| compound | space group | method | result |
|---|---|---|---|
| Ca2PtGa6 | P-3m1 | r2SCAN | real permittivity ε′ at 633 nm -14; imaginary dielectric function ε2(633 nm) 20 |
| Bi1 I1 Na2 O6 | No. 14 | r2SCAN | number of electrons in occupied 2p states per O atom 5.0; centroid of the occupied O 2p PDOS (E_VBM = 0) -2.56 eV |
| rubidium tetrabromopalladate | No. 123 | r2SCAN+rVV10 | energy above the convex hull 0.0 meV/atom; cohesive energy 3.05 eV per atom; calculated density 3.94 g/cm³ |
| Al8 Ga2 Pt1 | No. 12 | r2SCAN | minimum Pt–Al interatomic distance 2.48 Å; distance between nearest aluminum atoms 2.63 Å; minimum Ga–Al interatomic distance 2.64 Å |
| Ba1 Ge2 Pd1 Sn1 | No. 107 | r2SCAN | shear modulus 32.7 GPa; tensile modulus 84.9 GPa; Poisson's ratio σ 0.30; calculated density 7.12 g/cm³; inverse volume compressibility 70.2 GPa; universal anisotropy index A^U 0.07 |
| Ni5Ir | Cmmm | r2SCAN | unscreened Drude plasma frequency ħω_p 5.50 eV; minimum unscreened plasma energy over polarizations 4.99 eV; plasmonic quality factor −ε1/ε2 at 633 nm 0.55; solar absorptance αs (opaque) 27 %; visible transmittance T_vis at a film thickness of 10 nm 16 %; bandwidth of hyperbolic dispersion 0.00 eV |
| Br6 Cs1 Mg1 Tl1 | No. 149 | r2SCAN+rVV10 | mean atoms-in-molecules (AIM) charge on Cs 0.88 e; mean atoms-in-molecules (AIM) charge on Tl 1.18 e; mean atoms-in-molecules (AIM) charge on Mg 1.71 e; mean atoms-in-molecules (AIM) charge on Br -0.63 e |
| C1 Nb2 S1 Se1 | No. 156 | r2SCAN+rVV10 | single-crystal elastic constant C11 270 GPa; single-crystal elastic constant C12 54.9 GPa; single-crystal elastic constant C13 19.6 GPa; single-crystal elastic constant C33 71.8 GPa; single-crystal elastic constant C44 18.0 GPa; single-crystal elastic constant C14 0.1 GPa |
| Ca1 Ru1 Y2 | No. 123 | r2SCAN | Vzz(Ca) -1.95 ×10²¹ V/m²; ηQ(Ca) 0.00; Ca quadrupolar coupling magnitude 1.92 MHz; max. NQR freq. (Ca) 0.412 MHz; Vzz(Y) -0.35 ×10²¹ V/m²; ηQ(Y) 0.00 |
| Cl6 K1 Np1 Pu1 | No. 163 | r2SCAN+rVV10 | computed direct band gap 0.42 eV; computed fundamental gap including spin–orbit effects 0.36 eV |
| La2Rh4GeSb3 | P-4m2 | r2SCAN | maximum ρλ over the transport axes 49.2 ×10⁻¹⁶ Ω m²; transport spin polarization 11 % |
| Bi1 Rb2 Se4 Y1 | No. 10 | r2SCAN+rVV10 | me* 0.37 m_e |
| Sc5Zr5Sb6 | Amm2 | r2SCAN | E_form -0.91 eV per atom |
| Ge3 La2 Pd4 Sn1 | No. 115 | r2SCAN | maximum ρλ over the transport axes 23.1 ×10⁻¹⁶ Ω m² |
| C10H8BrNO3 | No. 4 | r2SCAN+rVV10 | Vzz(N) 3.04 ×10²¹ V/m²; ηQ(N) 0.28; N quadrupolar coupling magnitude 1.50 MHz; max. NQR freq. (N) 1.23 MHz; Vzz(Br) 79.2 ×10²¹ V/m²; ηQ(Br) 0.11 |
| F1 La4 N3 | No. 65 | r2SCAN | number of electrons in occupied 5d states per La atom 1.6; band center ε_5d − EF of occupied La states -2.47 eV; number of electrons in occupied 4f states per La atom 0.2; band center ε_4f − EF of occupied La states -2.39 eV; number of electrons in occupied 2p states per N atom 3.9; band center ε_2p − EF of occupied N states -2.86 eV |
| Au2 Sr1 Y1 | No. 123 | r2SCAN | g(EF) 0.75 per eV per atom |
| Ga10 La3 Pt1 | No. 47 | r2SCAN | g(EF) 0.30 per eV per atom |
| zirconium oxysulfide | No. 198 | HSE06 | computed bandgap energy 3.54 eV |
| La2Mg6In3 | P-62m | r2SCAN | In quadrupolar coupling magnitude 130 MHz; max. NQR freq. (In) 21.5 MHz |
| Na7 O6 P1 | No. 72 | r2SCAN with spin–orbit coupling | hole-band spin splitting 0.00 meV; valence-band spin-splitting strength αv 0.00 eV Å; conduction-electron spin splitting 0.00 meV; conduction band spin splitting parameter αc 0.00 eV Å |
| Au2 O4 Zn1 | No. 141 | r2SCAN | average volume per atom 14.2 Å³/atom |
| I6 Li2 U1 | No. 162 | r2SCAN+rVV10 | ΔE to next VB (same spin) 0.00 eV |
| F6 Ir1 Zn1 | No. 163 | r2SCAN shifted to the HSE06 gap | no(589 nm) 1.72; c-axis refractive index at 589 nm 1.76 |